Simulation summary

harmonic transition-state theory on r2SCAN+rVV10//rev-vdW-DF2 predicts that Si2Cl6* scission to SiCl2SiCl3* + Cl* on Si-terminated NbSi2 (10-12) precovered by 7.8 Cl nm⁻² (1.53 nm² cell) (remark: the same calculation in rev-vdW-DF2 missed its lab check on clean surfaces' barriers; the surface itself rearranges; the layer rearranges into a lower form than its reference; counts from the reactant's rearranged layer; only an estimate, as no saddle converged; may be too fast, as any rise to the separated fragments isn't counted) has a log10 k_fwd (s⁻¹) at 200 °C of -15.7, a log10 k_fwd (s⁻¹) at 300 °C of -10.9 and a log10 k_fwd (s⁻¹) at 400 °C of -7.6. DFT-PBEsol gives a single In atom adsorbed on W(211) a closest W separation at the diffusion saddle point (lowest-barrier hop) of 2.83 Å, a vertical distance above the clean surface's outermost atom at the saddle of the minimum-barrier hop of 1.69 Å, a Bader partial charge at the lowest-barrier hop's transition state of 0.08 e and an abs(μ_spin) on the adatom (Hirshfeld, easiest-hop saddle) of 0.00 μ_B. HSE06 ΔSCF on r2SCAN geometries predicts that an O atom (of a hydroxyl; neighbours Zn at 2.02 Å (which has 4 O), In at 2.11 Å (6 O); H at 0.973 Å; 0.97 Å from the defect) at interstitial H (charge -1; as a hydroxyl; nearest metals Zn at 2.6 Å, Ga at 2.7 Å, In at 2.7 Å, In at 2.7 Å and Zn at 3.1 Å) in amorphous In-Ga-Zn oxide (In:Ga:Zn = 2:1:1) (remark: a learned potential made the glass; it may ionize in a larger cell; metals trap two of the electrons, and in HSE06 such forms are almost never as stable as charge +1; without the cell's charged background, about 0.2 eV higher per unit of positive charge) has an O 1s core-level binding energy shift relative to the O average in the defect-free film of 0.54 eV. rev-vdW-DF2 predicts that an ordered monolayer of the phosphonic acid C12H27O3P (R-PO(OH)2 → RPO3* + H2, R = dodecyl) on unmodified nickel (111) (3.85 molecules per nm², 1 per cell) has a n(gauche) for the tail bonds of 0 per cell, a ⟨N_bonds⟩ (molecule–surface) of 3 per molecule and an average O–Ni bond length (molecule–surface) of 1.90 Å. PBEsol ΔSCF on r2SCAN+rVV10 geometries predicts that a Mn atom (in C3MnO3; bonded to 3 C, and to 2 O of the surface) of the adsorbed product of the step O-H* + Mn(MeCp)(CO)3 → O-Mn(CO)3* + MeCpH on α-cristobalite SiO2(101) with 4.9 single silanols per nm² (coverage 0.61 per nm²) (remark: not checked against measurements; the product may have lower forms; less sure for a transition metal in a compound) has a core-level Mn 2p3/2 binding-energy shift (relative to Mn bonded to 8 C in gaseous Mn(MeCp)(CO)3) of 0.64 eV. ωB97M-V/SMD//B3LYP-D4 gives H3PO4-mediated Si–N bond breaking with H3O⁺ participation in the Si(NH2)2(OH)-NH2 cluster model of SiN_x in aqueous media (3 further explicit waters, etchant at 1 mol/L, its parts already together, associative path) (remark: this method missed its lab check; in ωB97M-V/SMD it lies below a neighboring minimum, so is no barrier from that side) a ΔG_TS4 relative to the sum of the isolated reactants (H transfer, T = 25 °C) of -124.9 kJ mol⁻¹. optB86b-vdW on r2SCAN geometries gives K migration by the vacancy mechanism in OsAl [Pm-3m] (on Os's site, paired with a vacancy of Os, rich limits set by the pure elements or spontaneous vacancies, ignoring other compounds) (remark: the same calculation in r2SCAN missed its lab check; an upper bound; diffusion in real samples may be far faster) an activation energy of diffusion with equilibrium vacancies, Os-rich of 3.71 eV and an activation energy of diffusion with equilibrium vacancies, Al-rich of 2.97 eV. DD-PBE0 on HSE06 geometries gives Ir_{Si} in β-Si3N4 (charge -1, spin 1, about Cs symmetry, nucleus: N with 2 Si at 1.66 Å and 1 Ir at 2.03 Å, 2.03 Å from the atom with the most spin, mean of 2 alike) (remark: the ground state is unsure) an isotropic ¹⁴N hfcc of 6.84 MHz, a ¹⁴N anisotropic hyperfine constant b (A∥ = a + 2b) of 2.15 MHz, a ¹⁴N NQCC of -1.88 MHz and a spin density integrated over the atom's Voronoi cell of 0.147 electrons. r2SCAN ΔSCF on r2SCAN+rVV10 geometries gives an N atom (bonded to 2 C and Ta, and to Si of the surface; N-C 1.49 to 1.50 Å, N-Ta 2.18 Å, N-surface Si 2.00 Å) of intact adsorbed Ta(NMe2)5 on bare Si(100) p(2×2) surface with tilted dimers (coverage 0.85 per nm²) (remark: not checked against measurements; partly dissociated, with a bond stretched by over 18%; at best metastable, as a reacted form is lower) a core-level N 1s binding-energy shift relative to N bonded to 2 C and Ta in gaseous Ta(NMe2)5, a mean over 5 such atoms of 2.60 eV, an initial-state N 1s binding energy shift vs. N bonded to 2 C and Ta in gas-phase Ta(NMe2)5, mean of 5 such atoms of 4.31 eV and a relaxation contribution to the N 1s BE shift relative to N bonded to 2 C and Ta in the free Ta(NMe2)5 molecule, a mean over 5 such atoms of -1.71 eV. r2SCAN+rVV10 gives a gain peak (mostly the symmetric C-H stretch of CH3 bonded to Pt) in the infrared difference spectrum (after less before, reacting groups only, field normal to the surface, 20 cm-1 line width) of the step Pt(MeCp)Me3 → C9H15Pt* + H* (Pt(MeCp)Me3 dissociates at a C-H bond of the ring's methyl) on Ru(0001), with a quarter layer of O in hcp hollows (2×2) (1.0 nm² cell) (remark: not checked against measurements; the product may have lower forms) an integrated absorption intensity A gained per cell, as for one IR line of equal height of 27 km/mol. r2SCAN+rVV10 predicts that the reaction CH3* + H* → CH4(g) (recombinative desorption) at two bonded surface atoms (Al-CH3 and As-H) on otherwise clean GaAs(110) (1.35 nm² cell) has a Bader charge on the reacting As atom in the transition state of -0.67 e, a Bader charge on the reacting Al atom in the transition state of 2.13 e, a Bader charge on the reacting H atom in the transition state of -0.12 e and a Bader charge on the reacting C atom in the transition state of -0.62 e. r2SCAN on HSE06 geometries gives V_{O}–Nb_{Hf} in m-HfO2 (charge -3, spin 1, on the O site with 3 Hf at a mean 2.08 Å, about C1 symmetry, nucleus: Hf with 7 O at 2.04 to 2.26 Å, 3.85 Å from the atom with the most spin) (remark: hardly checked against measurements for such a metal; the ground state is unsure; the isotropic part lacks core polarization) an isotropic component of the ¹⁷⁷Hf hyperfine tensor of 4.99 MHz and a dipolar ¹⁷⁷Hf hyperfine coupling constant T (A∥ = a_iso + 2T) of 0.20 MHz. r2SCAN with semicore states predicts that an O atom (bonded to 2 Ga and 1 Zn at 1.80 to 2.01 Å) in a-Ga-Zn-O (cation ratio Ga:Zn = 2:1) (defect-free, quenched sample 6) (remark: such values missed their lab check; a learned potential made the glass) has an electric quadrupole coupling constant C_Q of the O-17 nucleus of 5.89 MHz. hybrid DFT (HSE06) gives Hf on Al's site next to Mg on Al's site in wurtzite AlN [P63mc] (in its lowest form at each charge) (remark: not checked against measurements) a lowest principal value of the force dipole tensor at defect charge q = +1, Fermi level at the top of the valence band (positive when it dilates the crystal) of 15.6 eV, a median eigenvalue of Pij for q = +1 and EF = Ev (positive = lattice expansion) of 18.2 eV and a most positive principal value of the elastic dipole tensor for charge state +1, Fermi level pinned at the VBM (positive for an expansive defect) of 18.4 eV. r2SCAN+rVV10 gives a freestanding anatase (I41/amd) TiO2 (101) slab with 6 cation layers (2×1 cell, bare, doped with 2 In for Ti and 1 O vacancy per 39 Å² cell, dopants in the middle layers) (remark: not checked against measurements) an average bond-vector distortion on doping, cation layer 1 from the surface, two-face average of 0.02 Å, an average bond-vector distortion on doping, cation layer 2 from the surface, two-face average of 0.07 Å and an average bond-vector distortion on doping, cation layer 3 from the surface, two-face average of 0.29 Å. transition-state theory on r2SCAN+rVV10 with PBEsol's prefactor predicts that a single Ru adatom at a square-microfacet (A-type) step on the Hf(0001) surface (remark: this method missed its lab check on barriers; the slab's magnetism may be an artefact) has a single-path hop rate of a step-attached adatom along the step foot at 25 °C of 0.00015 s⁻¹, a single-path hop rate of a step-attached adatom along the step foot at 100 °C of 0.29 s⁻¹, a single-path hop rate of a step-attached adatom along the step foot at 250 °C of 1600 s⁻¹ and a single-path hop rate of a step-attached adatom along the step foot at 400 °C of 200000 s⁻¹. r2SCAN ΔSCF gives F_{C}–Be_{Si} in 4H-SiC (4H polytype, charge -1, on the C site with 4 Si at 1.89 Å and the Si site with 4 C at 1.89 to 1.90 Å, atom: F with 1 Si at 1.67 Å and 1 Be at 1.93 Å, part of the defect) (remark: such values missed their lab check, which had only other elements) a F 1s XPS chemical shift vs. F on the C site (q = +1) of -1.81 eV, a F 1s BE shift due to initial-state effects, relative to the F-on-C defect at q = +1 of -1.88 eV and a F 1s XPS shift due to final-state effects (referenced to fluorine substituting for carbon in the +1 charge state) of 0.07 eV. RPBE//r2SCAN+rVV10 gives the reaction Ge-H* + SiH(NMe2)3 → Ge-SiH(NMe2)2* + HNMe2 (ligand exchange on a hydrogen-ended surface) on Ge(100)-(2×1), with one H on each dimer atom (1.28 nm² cell) (remark: not checked against measurements) a precursor-state adsorption energy before reaction (negative = bound) of 0.44 eV, a reaction energy from separated reactants to separated products of 0.52 eV and an E_rxn with the gaseous product still adsorbed, relative to the separated reactants of 1.21 eV. DFT (r2SCAN) predicts that the V_Rh–P complex in RhAl [Pm-3m, cubic] (P next to 8 Al and 6 Rh, including the vacancy's formation, P taken from PH3 with release of H2, removed Rh referred to the pure element) (remark: not checked against measurements) has an E_sol (no ZPE) of 3.84 eV and a dissolution energy including zero-point vibrational energy of 3.63 eV. ωB97M-V/SMD//B3LYP-D4 gives the second transition state in the aqueous cleavage of the Ge-O bond of Ge(OH)F2-OSiH3 (a cluster model of SiGe's oxide) by HCl (3 further explicit waters, etchant at 1 mol/L, its parts already together, associative path; at this point: Ge-O forms and H transfer) a bond order (Wiberg) of the Ge–O linkage to the departing fragment of 0.70, a central Ge atomic charge (IAO) of 1.66 e and a q_IAO(leaving O) of -0.98 e. DFT (r2SCAN) predicts that an O atom (bonded to 2 In and 1 Ga; 3.19 Å from the defect) at interstitial H (charge -1; as a hydroxyl; nearest metals Ga at 2.4 Å, In at 2.5 Å, In at 2.6 Å, In at 2.6 Å and In at 2.9 Å) in a-In-Ga-O (cation ratio In:Ga = 2:1) (remark: such values missed their lab check; a learned potential made the glass; it may ionize in a larger cell; metals trap two of the electrons, and in HSE06 such forms are almost never as stable as charge +1) has an electric quadrupole coupling constant C_Q of the O-17 nucleus of 4.82 MHz and an electric-field-gradient (EFG) asymmetry η of 0.38. HSE06 ΔSCF on r2SCAN+rVV10 geometries predicts that a C atom (in C2H6N; bonded to 3 H and N; one of 2 alike) of the adsorbed product of the step Ti(NMe2)4 → Ti(NMe2)3* + NMe2* on bare GaAs(110) surface (coverage 0.74 per nm²) (remark: its lab check passed, but had no case like this; the product may have lower forms) has a BE(C 1s) relative to E_vac of the surface prior to adsorption (single-line experimental calibration) of 290.00 eV. hybrid DFT (HSE06) predicts that interstitial O near the interfaces of the Hf0.5Zr0.5O2/SiO2/Si(001) structure (0.1 Å into the Si from interface 4, the lower (001) face of Si against SiO2, bonded to 2 Si at charge 0, bonded to 2 Si at charge -2) (remark: one site in one model; one charge is only metastable; the defect moves or rebonds away from this site; not converged with the cell's size; its depth differs with its charge; this method missed its lab check) has a (0/-2) charge transition level above the Si VBM of 1.98 eV, a thermodynamic transition level (0/-2), energy below the conduction band minimum of Si of -0.85 eV, a 0/-2 trap level above the valence band edge of amorphous Hf0.5Zr0.5O2 of 5.26 eV, an E_CBM(a-Hf0.5Zr0.5O2) − ε(0/-2) of 0.04 eV, a 0/-2 trap level above the valence band edge of amorphous SiO2 of 5.79 eV and an E_CBM(a-SiO2) − ε(0/-2) of 1.68 eV. r2SCAN+rVV10 on rev-vdW-DF2 geometries gives an ordered monolayer of the sulfonic acid C10H5F17O3S (R-SO3H → RSO3* + H*, R = 1H,1H,2H,2H-perfluorodecyl, H* on a surface anion) on bare anatase TiO2(101) (3.45 molecules per nm², 2 per cell) (remark: not checked against measurements) an energy of reaction per attached molecule starting from the unfunctionalised substrate and the gas (negative if downhill) of -2.74 eV. DFT (r2SCAN) predicts that trivalent Si center back-bonded to two Si atoms and one O atom near the Si(001)/HfSiO4 interface (0.6 Å into the Si from interface 2, the lower (001) face of Si against HfSiO4, total charge 0, reaction: Si-Cl + H2O → Si-OH + HCl) (remark: one path at one site in one model; more than one step, with one saddle converged; not checked against measurements) has a transition-state energy relative to the isolated neutral passivated site and gas-phase H2O of 0.63 eV. DFT-PBEsol gives the Σ5 (210)[001] symmetric tilt grain boundary in L12 Al3Sc (pulled along its normal at 0 K with the lateral lattice held, 56-site bicrystal 4.1 Å across at its narrowest with boundaries 13 Å apart, 450 eV cutoff, strain counted from the clean bicrystal's length, tension positive) a normal stress under 0% tensile strain of 0.0 GPa, a normal stress under 3% tensile strain of 3.4 GPa, a normal stress under 6% tensile strain of 6.0 GPa, a normal stress under 9% tensile strain of 8.6 GPa, a normal stress under 12% tensile strain of 10.7 GPa and a normal stress under 15% tensile strain of 12.3 GPa. harmonic transition-state theory on RPBE//rev-vdW-DF2 gives the H abstraction step Mo(N(CH3)2)4* → Mo(CH3NCH2)(N(CH3)2)3* + H* on molybdenum(110) at a CH3 precoverage of 5.7 nm⁻² (1.75 nm² cell) (remark: may be too fast, as any rise to the separated fragments isn't counted; the reactant is unbound in this method, so this means little) a log10 k_fwd (s⁻¹) at 200 °C of 9.2, a log10 k_fwd (s⁻¹) at 300 °C of 9.8 and a log10 k_fwd (s⁻¹) at 400 °C of 10.2. optB88-vdW//rev-vdW-DF2 gives Al(CH3)2Cl(ads) on (Al,Ir)-terminated IrAl(110) with CH2CHCH2(ads) already present at 2.9 nm⁻² (1.02 nm² cell) (remark: the same calculation in rev-vdW-DF2 missed its lab check on clean surfaces) an adsorption energy ΔE_ads (exothermic negative) of -1.73 eV and a weakening of adsorption relative to the clean surface (positive if weaker) of 0.13 eV. DFT (r2SCAN) gives H_{i}–Cl_{S} in tungstenite (WS2) [P6_3/mmc, hexagonal] (2H polytype, at the measured lattice, charge -1, Cs symmetry, local vibrational mode: the highest of 5, mainly a stretch of W-H) a change in harmonic wavenumber upon deuteration at the defect's H site of -391.0 cm-1 and a harmonic H/D frequency ratio with the defect's H replaced by D of 1.407. DFT (r2SCAN) gives interfacial Zr in the Rh(111)/Si3N4(0001) coincidence interface (beta polymorph of Si3N4) (one solute atom per 1.56 nm², matched at 25:3 surface cells, rotated by 30°, Si3N4 strained by 2% and 2%) (remark: this method missed its lab check; an idealized interface, with no sites tried inside the Si3N4; the host has moments that may be an artifact; the fracture surfaces are metastable; includes a transfer of charge that parted faces wouldn't have) an effect of solute on work of separation, per solute atom, Rice-Wang (positive = cohesion-enhancing, negative = embrittling), Si3N4-side fracture surface carrying the solute of 1.22 eV and a ΔW_sep/A, solute on the Si3N4 fracture surface of 0.13 J/m². RPBE//r2SCAN+rVV10 gives the reaction 1/2 F2(g) → F(surface) on initially clean Rh(100) after adsorption of 3.5 F atoms per nm² (1.15 nm² cell) (remark: r2SCAN+rVV10 missed its lab check) a mean reaction energy between zero coverage and this coverage of -2.46 eV and an interval-averaged reaction energy (coverage from 0.9/nm² to the current coverage) of -2.45 eV. rev-vdW-DF2 predicts that HCHO* on the N-terminated ε-TaN(10-11) surface (remark: this method missed its lab check on binding energies) has a ΔG_ads (harmonic approximation, 200 °C, 10 Pa) of -1.88 eV, a ΔG_ads (harmonic approximation, 300 °C, 10 Pa) of -1.61 eV and a ΔG_ads (harmonic approximation, 400 °C, 10 Pa) of -1.35 eV.